Computed values

formula & system & method & remark & initial-state O 1s core-level shift (CLS) from the mean O binding energy in the defect-free film [eV] & defect-induced initial-state shift in the O 1s binding energy of the same atom [eV] \\
\hline
amorphous InGaZnO$_4$ generated with a cooling rate of 270 K/ps & O atom (bonded to 2 In and 1 Ga; 2.42 Å from the defect) at interstitial H (charge -1; as H on metal; nearest metals In at 1.9 Å, In at 1.9 Å, Zn at 2.9 Å, Ga at 3.1 Å and Zn at 3.7 Å) & DFT-r2SCAN & not checked against measurements; a learned potential made the glass; usually not the lowest form at this charge; without the cell's charged background, about 0.2 eV higher per unit of positive charge; with the core hole its sign may differ & -0.52 & -0.38 \\